When a surface Si atom (bonded to 3 O, and to Cl of the adsorbate; 1.2 Å below the adsorbate-free surface's top heavy atom) beside reacted Cl2 (split into CH3Cl (with CH3 from the slab, with no bond to the surface) and Cl (on Si)) on non-crystalline SiO2 carrying 4.1 Si-CH3 terminations per nm² of surface (adsorbate coverage of 0.69 per nm²) is calculated with r²SCAN ΔSCF on r²SCAN+rVV10 geometries (remark: its lab check passed, but had no case like this; one small patch, and a learned potential made the glass; other products may be lower), the Si 2p3/2 core-electron binding energy (CEBE) from the adsorbate-free substrate's vacuum level on a scale anchored to one measured line is 108.34 eV, the E_B(Si 2p3/2) − E_B(substrate Si 2p3/2) is 0.26 eV, the Si 2p3/2 CLS in the initial-state approximation, relative to the substrate peak is 0.29 eV and the final-state contribution to the Si 2p3/2 core-level shift relative to the substrate peak is -0.03 eV.
When a Si atom (bonded to 2 H and 2 I) of intact adsorbed SiH2I2 on bare Si(100), with buckled dimers (p(2×2)) (coverage 0.85 per nm²) is calculated with HSE06 ΔSCF on r²SCAN+rVV10 geometries (remark: its lab check passed, but had no case like this; at best metastable, as a reacted form is lower; less sure, as electrons probably drifted into a level that the hole pulls down), the Si 2p3/2 core-electron binding energy (CEBE) from the adsorbate-free substrate's vacuum level on a scale anchored to one measured line is 107.03 eV and the E_B(Si 2p3/2) − E_B(substrate Si 2p3/2) is 2.74 eV.